PBEsol with the coupling to phonons predicts that IrBe2 (space group I4/mmm) has a Sommerfeld coefficient of 1.94 mJ/(mol K²).
PBEsol with the coupling to phonons predicts that CuIn$_2$ (space group Fm-3m) has a Sommerfeld coefficient of 3.06 mJ/(mol K²).